Computed values

BaPb2Zr3O9 (No. 38) (ε_[100] = +1%, uniaxial) was studied in HSE06@PBE, where its calculated lowest direct band-gap energy E_dir equals 4.464 eV.
In3AlO6 (No. 146) was studied in r²SCAN, where its calculated lowest direct band-gap energy E_dir equals 2.516 eV.
Within PBE0@PBE, GeSi2O6 (C222) (-2% uniaxial strain along [001]) is found to have a calculated lowest direct band-gap energy E_dir of 7.074 eV.
La2PbHfO6 (No. 148) was studied in vdW-DF-cx, where its calculated lowest direct band-gap energy E_dir equals 2.735 eV.